DFT results

ωB97M-V//ωB97X-D3(BJ) gives the gas-phase dissociative electron attachment e⁻ + GeH2MeCl → GeH2Cl + CH3⁻ (remark: not checked against measurements) a thermochemical threshold E_th(0 K) of 3.31 eV.